Computed values

When PuRu$_2$Si$_2$ (space group Fmmm) (+1.2% biaxial strain in the (001) plane) is calculated with PBEsol (remark: not the ground state), the magnetic moment is 0.0 μB/atom.

We ran PBEsol on Zr$_2$Cu$_3$AgGe$_4$ (space group C222) (on the lattice of Zr2Cu3AgSi4) and found that its electronic density of states near the Fermi level (within about 0.2 eV) is 0.273 states/eV per atom.

We ran PET-MAD-S 1.6 (machine-learned potential) on RbMg$_2$Zn$_2$Bi$_3$ (space group R$\bar{3}$m) and found that its lowest optical-branch frequency at the BZ center (negative for an imaginary mode) is 30.45 cm-1.

When SrPb$_2$SnTe$_3$S (space group Pm) (+2% uniaxial strain along [100]) is calculated with r²SCAN (remark: doubtful), the orientationally averaged effective hole mass (harmonic average) is 0.160 m_e.

We ran r²SCAN on Ti7Ni6 (space group R-3m) (+0.75% biaxial strain in the (0001) plane) and found that its (0001) out-of-plane strain is -0.698 %.

We ran MACE-MPA-0 (machine-learned potential) on MgZn3Se3Te (space group R3m) and found that its polycrystalline shear modulus in the Voigt-Reuss-Hill approximation is 20.26 GPa, its Hill-averaged Young's modulus is 53.51 GPa, its elastic modulus C$_{11}$ is 83.58 GPa, its elastic modulus C$_{12}$ is 35.47 GPa, its elastic modulus C$_{13}$ is 30.26 GPa and its elastic modulus C$_{33}$ is 87.93 GPa.

We ran WC on CaPbAl$_2$O$_5$ (space group Cm) (remark: doubtful: it includes the strain energy of another functional's geometry) and found that its E$_{form}$ is -2.6 eV atom⁻¹.

We ran PBEsol on Co5Ni3Cu2 (space group Amm2) and found that its electronic density of states near the Fermi level (within about 0.2 eV) is 1.065 states/eV per atom, its spin polarisation near the Fermi level is -69.69 % and its max. atomic spin moment m$_s$ is 1.719 μB.

We ran PBEsol on In4CaBi2 (space group C2/m) and found that its electronic density of states near the Fermi level (within about 0.2 eV) is 0.526 states/eV per atom.

We ran SevenNet-0 (machine-learned potential) on Co$_3$Pd$_5$ (space group Pmm2) and found that its E$_{form}$ is 0.1 eV atom⁻¹.

When YMnNi$_4$ (space group F$\bar{4}$3m) is calculated with r2SCAN+rVV10 (remark: doubtful: it includes the strain energy of another functional's geometry), the E$_{form}$ is -0.3 eV atom⁻¹.

We ran PBEsol on TiTaMoCo (space group Imm2) and found that its electronic density of states near the Fermi level (within about 0.2 eV) is 1.109 states/eV per atom, its average Fermi velocity is 2.775 10⁵ m/s, its spin polarisation near the Fermi level is 7.22 %, its polycrystalline shear modulus in the Voigt-Reuss-Hill approximation is 66.41 GPa, its Hill-averaged Young's modulus is 179.8 GPa and its max. atomic spin moment m$_s$ is 0.331 μB.